Relaxed structures from a DFT study of the gas-phase oxidative addition Ir(C2H4)Cp + CH4 → IrH(C2H4)(CH3)Cp

They can include metastable forms and fragments. Learned potentials proposed many of the starting structures.

A free molecule (8 C, 13 H and 1 Ir atoms, singlet), relaxed in ωB97X-D3(BJ):
22
pbc="F F F"
Ir -0.167 -0.103 -0.238
C 1.151 -1.663 0.337
H 2.063 -1.724 -0.264
H 1.327 -1.64 1.418
C -0.061 -2.221 -0.156
H -0.793 -2.644 0.541
H -0.062 -2.695 -1.141
C 1.199 0.111 -1.804
H 2.18 0.435 -1.416
H 0.854 0.867 -2.528
H 1.356 -0.827 -2.361
C -1.194 0.45 1.725
H -1.536 -0.27 2.468
C -1.944 0.929 0.616
H -2.967 0.652 0.367
C -1.115 1.861 -0.113
H -1.41 2.44 -0.986
C 0.132 1.973 0.593
H 0.973 2.603 0.306
C 0.087 1.1 1.71
H 0.89 0.946 2.43
H -0.963 -0.58 -1.504

An intermediate (8 C, 13 H and 1 Ir atoms, singlet), relaxed in ωB97X-D3(BJ):
22
pbc="F F F"
Ir 0.045 0.024 -0.055
C -0.388 0.709 -1.974
H -0.429 -0.054 -2.763
H 0.182 1.595 -2.277
C -1.539 0.872 -1.106
H -2.416 0.23 -1.264
H -1.813 1.879 -0.767
C 0.159 0.955 1.971
H -0.695 1.329 2.534
C 0.738 -0.329 2.073
H 0.396 -1.133 2.725
C 1.887 -0.399 1.191
H 2.547 -1.258 1.079
C 2.008 0.841 0.523
H 2.782 1.12 -0.19
C 0.889 1.67 0.939
H 0.725 2.707 0.645
C -1.046 -2.132 -0.628
H -1.594 -2.183 -1.578
H -0.059 -1.588 -0.904
H -0.681 -3.122 -0.327
H -1.701 -1.733 0.153
